DFT results

crystal, method, remark, result
orthorhombic Ca3GeO(001) on cubic Na2S(110), r2SCAN+rVV10, -, work of separation 0.731 J/m²; shortest nearest-neighbor distance across the interface 2.80 Å; interface dipole Δ 0.0735 eV
"cubic NbN(100) on cubic Cu(100), lattice match 3", r2SCAN+rVV10, -, work of separation 2.17 J/m²; shortest nearest-neighbor distance across the interface 2.18 Å; work function difference (NbN minus Cu) -1.84 eV
F-43m AlP(110) on R3c ZnSnO3(11-20), r2SCAN+rVV10, -, work of separation 2.13 J/m²; shortest nearest-neighbor distance across the interface 1.68 Å; interface dipole Δ -0.835 eV
"orthorhombic Ti3B4(001) on hexagonal WC(10-11), lattice match 3", r2SCAN+rVV10, -, work of separation 4.01 J/m²; shortest nearest-neighbor distance across the interface 2.21 Å; work function difference (Ti3B4 minus WC) -0.256 eV
WC-terminated W2C(110) (ζ-Fe2N structure) covered by Cu(001), r2SCAN+rVV10, -, work of separation 3.32 J/m²; interfacial work of adhesion (bounded above by 2γ of the metal) 3.32 J/m²; equilibrium contact angle 49.9 deg; vertical distance across the interface 1.45 Å
P-31m Ta2N(11-2-1) on P42/mnm RuO2(101), r2SCAN+rVV10, -, work of separation 4.40 J/m²; shortest nearest-neighbor distance across the interface 1.89 Å; work function difference (Ta2N minus RuO2) -1.09 eV
orthorhombic MoO3(100) on tetragonal ZrO2(100), r2SCAN+rVV10, -, work of separation 0.584 J/m²; shortest nearest-neighbor distance across the interface 2.28 Å; interface dipole Δ 0.576 eV
cubic KF(100) on cubic LaAlO3(100), r2SCAN+rVV10, -, work of separation 1.81 J/m²; shortest nearest-neighbor distance across the interface 1.90 Å; interface dipole Δ -3.10 eV
cubic YRh2(100) on cubic LiTl(100), r2SCAN+rVV10, -, work of separation 2.42 J/m²; shortest nearest-neighbor distance across the interface 2.69 Å; work function difference (YRh2 minus LiTl) 0.479 eV
"cubic BP(111)A on orthorhombic Ca2SnO4(010), lattice match 2", r2SCAN+rVV10, -, work of separation 2.80 J/m²; shortest nearest-neighbor distance across the interface 1.43 Å; interface dipole Δ -0.369 eV
orthorhombic ScGe2(021) on rhombohedral InGaZnO4(11-20), r2SCAN+rVV10, this method failed a lab check: work of separation, work of separation 1.40 J/m²
hexagonal CdSe(10-10) on hexagonal MoS2(0001), r2SCAN+rVV10, -, work of separation 0.255 J/m²; shortest nearest-neighbor distance across the interface 3.32 Å; interface dipole Δ 0.0967 eV